First-principles data

LDA run on Fe6AlGaB in P-6 (remark: doubtful: it includes the strain energy of another functional's geometry) finished: energy relative to the composition-weighted average of Fe6Al2B and Fe6Ga2B in their P-62m forms = 0.300 meV/atom